Pd(001) contact on GaN(0001) with N replaced by O at the interface, 1.42×10¹⁴ cm⁻² / r2SCAN (remark: a lone dopant may differ; an idealized interface; this method failed its lab check on Si and Ge) / E$_{rel}$ (N site, GaN interior, main interface site = 0): 1.65 eV / substitutional impurity energy on the nitrogen site in the sixth atomic plane of GaN, referenced to the principal interface site: 1.10 eV / energy on the N site in the fourth atomic layer of GaN relative to the main interface site: 0.68 eV / E(N site, 2nd GaN atomic layer) − E(main interface site): 0.00 eV
substitutional In impurity (Al or Ga site) at the Al$_{0.25}$Ga$_{0.75}$N/GaN(0001) interface, 2.85×10¹⁴ cm⁻² / r2SCAN / E$_{rel}$ (Ga site, GaN interior, main interface site = 0): 0.06 eV / ΔE vs. main interface site (replacing Ga, GaN atomic layer 5): 0.06 eV / energy to move the dopant from the main interface site to the Ga site in the third atomic layer of GaN: 0.06 eV / ΔE vs. main interface site (Ga site, GaN atomic layer 1): 0.05 eV / E(Ga site, 2nd Al$_{0.25}$Ga$_{0.75}$N atomic layer) − E(main interface site): 0.00 eV / E$_{rel}$ (Ga site, Al$_{0.25}$Ga$_{0.75}$N interior, main interface site = 0): -0.02 eV